Computed values

Compound & Space group & Case & Method & Remark & Result \\
\hline
AlB2P2As & Cmc2_1 & V_As^0, simulation box of 72 atoms & hybrid DFT (HSE06) & - & calculated gap between filled and empty levels 0.000 eV \\
FeIr4Rh3 & C2/m & (010) face, 6.7 Å thick layer & DFT (PBEsol) & doubtful & net moment 0.3 μB per atom \\
KHgSe & - & (001) film, about 7 Å thick (on the ordered crystal's own axes), with Tl for the outermost K & DFT (LDA) & - & electron affinity 4.1 eV \\
LaNi2Ga & - & (10-10) film, about 11 Å thick (on the ordered crystal's own axes), with Ce for the outermost La & DFT (r2SCAN) & doubtful & work function 3.5 eV \\
Sr2Ag2Zn & C2/m & - & hybrid DFT (HSE06) & - & elastic Debye temperature 180.1 K \\
K4InBr5 & I4/m & - & hybrid DFT (HSE06) & - & volume 37 Å³ per atom \\
Al3B3P4As2 & Cm & Ga_B (next to 1 As and 3 P), 1 out of 6 & DFT (PBEsol) & - & substitution energy -1.2 eV \\
Ba2CuGa3Ge4 & P-4m2 & Ge_Ga^0 (5-fold site), 30-atom supercell, elemental reference states & DFT (r2SCAN) & - & defect formation energy 0.6 eV \\
Y3In3Se2S4 & P1 & - & PET-OMat-S (machine-learned potential) & doubtful: the cells may differ in a second way, such as a distortion that only some of them made, so their differences needn't come from the stated change & shear modulus (Hill average) 12.20 GPa; Young's modulus (Hill average) 30.07 GPa; energy of mixing from YInSe2 and YInS2 in the R3m structure 0.014 meV/atom \\
NiSbTe & P2_13 & (001) face, 6.3 Å thick layer & DFT (PBEsol) & - & density of states within about 0.2 eV of the Fermi level 0.792 states/eV per atom \\
VO & P4/nmm & (100) surface, 9.8 Å film & DFT (r2SCAN) & - & surface energy 0.6 J/m² \\
CdInGaGeN4 & I-4 & - & DFT (r2SCAN) & - & density 6.666 g/cm³; mean distance to the nearest neighbour 1.966 Å; lattice constant a 4.856 Å; lattice constant c 8.994 Å; mean distance from In to its 4 nearest neighbours 2.167 Å; mean distance from Ga to its 4 nearest neighbours 1.960 Å \\
6R-TaS2 & R3m & Mg substituting for Ta (site 1 of 2), 1 in 8 & r2SCAN+rVV10 & - & lattice constant a 3.388 Å; lattice constant c 35.88 Å; mean distance from the doped site to its 6 nearest neighbours 2.488 Å; change in volume per atom 2.402 % \\
Al6As5Sb & Pm & V_Al^0 (site 2 of 6), simulation box of 24 atoms & MGGAC & doubtful: the moment doesn't fit the electron count, so bands are partly filled on this k-mesh & calculated widest gap near the Fermi level 0.837 eV; calculated gap between filled and empty levels 0.000 eV \\
K2PbCr2O8 & R-3m & V_O^0 (site 1 of 2), 26-atom supercell, elemental reference states & DFT (r2SCAN) & doubtful: the cell's symmetry or starting geometry may have kept it from a lower structure & defect formation energy 3.9 eV \\
MgTaGe & P4/nmm & - & DFT (PBEsol) & - & energy of formation -0.3 eV per atom \\
Ba2SrIn2As4 & P-1 & Sb_As (3-fold site), 1 out of 16 & r2SCAN+SOC & doubtful: it includes the strain energy of another functional's geometry & substitution energy 0.3 eV \\
MgCdZn4O6 & P3 & Mg_Zn^0 (site 1 of 2), 36-atom supercell, elemental reference states & DFT (LDA) & doubtful: it includes the strain energy of another functional's geometry & defect formation energy -2.2 eV \\
ScZnIn2 & Cmcm & - & DFT (r2SCAN) & - & lattice constant a 6.219 Å; lattice constant b 10.49 Å; lattice constant c 5.012 Å; density 6.906 g/cm³; mean distance to the nearest neighbour 3.007 Å; shortest distance between two atoms 2.992 Å \\
LiSr4Ta2NbO12 & I4/mmm & - & DFT (r2SCAN) & - & mean electron mass 0.88 electron masses \\
YPtAg & Cmcm & (010) surface, 19.0 Å film & rev-vdW-DF2 & - & density of states within about 0.2 eV of the Fermi level 0.446 states/eV per atom \\
Mg2Cd2S3Se & R3m & neutral S vacancy (site 1 of 3), 32-atom cell, from the pure elements & DFT (LDA) & doubtful: it includes the strain energy of another functional's geometry & defect formation energy 3.7 eV \\
MgRuFeP2 & I-4m2 & Ni_Ru, 1 out of 5 & DFT (r2SCAN) & - & substitution energy 0.2 eV \\
Zr2NiAsP & P6_3/mmc & (11-20) face, 3.8 Å thick layer & DFT (r2SCAN) & - & surface energy 1.7 J/m² \\